First-principles data

transition state in the aqueous cleavage of the Sc-O bond of Sc(OH)2(H2O)-OSi(OH)3 (a cluster model of a silicate of Sc) by OH⁻, 3 further explicit waters, etchant at 1 mol/L, hydrolysis; at this point: Sc-O breaks / ωB97M-V/SMD//B3LYP-D4 / WBI of the Sc–O bond to the leaving group 0.08 / charge of the central Sc in Knizia's intrinsic atomic orbital scheme 1.38 e / net atomic charge of the leaving O from IAO population analysis -1.06 e
the first transition state in the aqueous cleavage of the Sc-O bond of Sc(OH)2(H2O)-OSi(OH)3 (a cluster model of a silicate of Sc) by HCl, 3 further explicit waters, etchant at 1 mol/L, its parts already together, a path on which the metal first binds the new group; at this point: Sc-Cl forms / ωB97M-V/SMD//B3LYP-D4 / WBI of the Sc–O bond to the leaving group 0.68 / charge of the central Sc in Knizia's intrinsic atomic orbital scheme 1.38 e / net atomic charge of the leaving O from IAO population analysis -1.00 e / Wiberg index for the partially formed Sc-Cl bond 0.13